compound	system	theory	Wiberg bond order from V to the ligand's phenolic O	Wiberg bond order from V to the ligand's phenolic OH	Wiberg bond order from V to oxo	Wiberg bond order from V to hydroxide	lowest Wiberg bond order from V to water	highest Wiberg bond order from V to water
aqueous [VO(C6H5O2)(OH)(H2O)2]⁺ ion	distorted octahedral, singlet, ligand bound by 1 phenolic O and 1 phenolic OH, protonated at coordinated phenolic O; ligand, in any protonation state: catecholate	ωB97M-V/SMD//B3LYP-D4 with no outer waters	0.88	0.13	2.15	0.98	0.29	0.33